DFT results

Sn in place of Al at the 180° domain wall on (11-20) in wurtzite AlN, the armchair inversion boundary, charge +1, one defect per 107 Å² of wall, wall moving held flat / PBEsol on r²SCAN+rVV10 geometries (remark: not checked against measurements; uncorrected for its images' field, which can attract the wall) / barrier for the wall to step through the defect (easier direction) 1.766 eV / barrier for the wall to step through the defect (harder direction) 1.766 eV / highest overall climb for the wall to pass the defect (easier direction) 1.989 eV / highest overall climb for the wall to pass the defect (harder direction) 1.989 eV
an SnS-type monolayer of GeS, at +4% strain along the zigzag axis with the other axis held, in a form with the cell's two metals shifted opposite ways, on the polar form's lattice / LDA (remark: not checked against measurements) / energy relative to the polar form 77.17 meV per 4-atom cell
amorphous indium-zinc oxide (1:5 In:Zn), O atom (neighbours Zn at 1.97 Å (which has 3 O), Zn at 1.97 Å (4 O), Zn at 2.11 Å (4 O), In at 2.15 Å (5 O); 3.37 Å from the defect) at an O vacancy (charge +1; the missing O was bonded to 1 In and 3 Zn; nearest metals Zn at 1.7 Å, Zn at 2.3 Å, Zn at 2.4 Å, In at 2.6 Å and Zn at 3.3 Å) / LAK on r²SCAN geometries (remark: not checked against measurements; a learned potential made the glass; this form is never the stable one in HSE06) / isotropic ¹⁷O hyperfine coupling -51.9 MHz / principal ¹⁷O hyperfine value (smallest in size) -39.0 MHz / principal ¹⁷O hyperfine value (middle in size) -39.4 MHz / principal ¹⁷O hyperfine value (largest in size) -77.1 MHz
pseudomorphic Fe overlayer on Zn(0001), 2 ML thick / r²SCAN+rVV10 / work function 5.11 eV / shortest distance from the first layer to substrate Zn 2.62 Å / Bader charge per atom of the first layer 0.06 e / magnitude of the top layer's Hirshfeld spin moment per atom 2.91 μB / top layer's d-band centre relative to the Fermi level -1.14 eV
*MoOF → *MoF + *O on Mo(110) predosed with nitrogen to 7.1 atoms nm⁻², periodic surface cell of 1.12 square nanometres / r²SCAN+rVV10//rev-vdW-DF2 (remark: the same calculation in rev-vdW-DF2 missed its lab check on clean surfaces' barriers; the barrier may be too high, as the path starts above the reactants' lowest state; the saddle has no imaginary mode on a rigid slab) / energy of the transition state less that on the clean surface, both relative to the gas 0.30 eV
α-cristobalite SiO2(101) with 4.9 F per nm², etch step (*O)3SiF + HCl(g) → (*O)2SiClF + *OH (HCl breaking the Si-O back bond), 1.63 nm² cell / transition-state theory on HSE06-D3(BJ)//r²SCAN+rVV10 (remark: r2SCAN+rVV10 missed its lab check on barriers) / log10 of the rate of crossing the barrier in s⁻¹ (from the gas at 1 Torr, per free site, 25 °C) -20.3 / log10 of the rate of crossing the barrier in s⁻¹ (from the gas at 1 Torr, per free site, 250 °C) -10.6 / log10 of the rate of crossing the barrier in s⁻¹ (from the gas at 1 Torr, per free site, 600 °C) -5.3 / log10 of the rate constant of crossing the barrier in s⁻¹ (from the adsorbed state, 25 °C) -15.0 / log10 of the rate constant of crossing the barrier in s⁻¹ (from the adsorbed state, 250 °C) -4.2
TiSi2 (Fddd), (010) surface, outer planes as cut: Si/Ti/Si/Si at depths of 0.0/0.7/1.4/2.1 Å, axes: 4.8 × 8.3 × 8.5 Å / r²SCAN+rVV10//rev-vdW-DF2 (remark: not checked against measurements) / surface energy 2.15 J/m²
a-Si3N4 with 4.3 NH2/nm² and 4.3 NH/nm², Mo(CO)6 adsorbed on a full inhibitor layer of methanesulfonic acid (bound by MeSO3H + NH2* → CH3SO3* + NH3; 3.4 per nm²), 1.16 nm² slab cell, gas phase at 10 Pa / transition-state theory on r²SCAN+rVV10 (remark: not checked against measurements; one patch of a glass that a learned potential made; the slab has a lower form; with estimated vibrations) / log10 of the equilibrium fractional coverage by the intact molecule, ignoring reactions (250 °C) -6.9
isolated Ga⁰–Cd⁰ atom pair, lowest unrestricted SCF solution located / scalar-relativistic Hartree-Fock (remark: unlike r2SCAN's) / net number of unpaired spins (1.5 Å apart) 3 / net number of unpaired spins (1.6 Å apart) 3 / net number of unpaired spins (1.8 Å apart) 3
aqueous-phase conversion of [CeF(H2O)7]³⁺ to [CeF2(H2O)6]²⁺ by coordination of F⁻ and loss of H2O / ωB97M-V/SMD//B3LYP-D4 with no outer waters (remark: this method missed its lab check; the method's mean absolute error on like measurements is 8.1 log units) / log10 of the binding constant at 25 °C 26.9 / standard Gibbs energy of reaction at 25 °C -153.8 kJ/mol
4H-SiC (#186), interstitial nitrogen complexed with nitrogen replacing carbon, 4H polytype, charge +1, spin 1/2, on the quasi-cubic site of C, about Cs symmetry, nucleus: N with 4 Si at 1.85 to 1.92 Å, part of the defect, 3.78 Å from the atom with the most spin / PBEsol on HSE06 geometries / isotropic ¹⁴N hyperfine coupling a 9.41 MHz / axial ¹⁴N hyperfine coupling b (A∥ = a + 2b) 0.67 MHz / quadrupole coupling eQVzz/h of ¹⁴N -0.92 MHz / net spin on the atom (in its Voronoi cell) 0.014 electrons
CCCCC* → CCC* + C2* step on the Ni-terminated (100) facet of δ-Ni2Si, indexed with b < a < c / RPBE//rev-vdW-DF2 (remark: the surface itself rearranges) / activation barrier from the adsorbed reactant 1.71 eV
pristine Co(0001), surface Co atom (bonded to H and 9 Co; level with the adsorbate-free surface's top heavy atom; one of 2 alike) beside reacted PH3 (split into PH2 (on Co) and H (on Co)), adsorption density 1.19 nm⁻² / r²SCAN ΔSCF on r²SCAN+rVV10 geometries (remark: its lab check passed, but had no case like this; its calibration, in a metal, may not carry over; other products may be lower; about the mean of a spin-split line) / core-level Co 2p3/2 binding energy (from the Fermi level, calibrated to one measured line) 778.38 eV
2×1-reconstructed Si0.5Ge0.5(100) surface, one H per dimer atom, etch step (*Si)2(*SiH)GeH + F2(g) → (*Si)2GeHF + *SiHF (F2 breaking the Ge-Si dimer bond), starting geometry around one Ge atom: Ge-H bond of 1.54 Å, Ge-Si bonds of 2.40, 2.41 and 2.44 Å, in a cell of 1.22 nm² / r²SCAN+rVV10 (remark: one random arrangement of the alloy) / length of the new Ge-F bond in the product 1.77 Å / length of the new Si-F bond in the product 1.60 Å
InAs:Be (F-43m, N_Be = 5.6×10²⁰ cm⁻³, 3.12% of In sites), neutral dopants in a periodic supercell, lattice constants fixed at the undoped r2SCAN+rVV10 values, without SOC / TASK on r²SCAN geometries (remark: not checked against measurements) / number of free holes per dopant 1
Rh (#225), bromine hopping between interstitial positions, highest TS for 3D diffusion, Br coordination: 6 Rh, off-lattice host Rh / r2SCAN (remark: rough, from a coarse k-mesh) / relaxation volume 30.0 Å³